Within r²SCAN, Ni1 Pt1 Rh1 [#63] is found to have a formation energy of -0.05 eV/atom. Within r²SCAN, Cu5 Ge1 Ni6 [#71] is found to have a formation energy of -0.03 eV/atom.